{"formula": "Y3In2N5", "sg": "R-3m", "xc": "DFT-PBE", "bulk modulus [GPa]": 157}
{"formula": "SrMg2Bi2", "sg": "P-3m1", "xc": "PET-OMat-S (machine-learned potential)", "bulk modulus [GPa]": 31}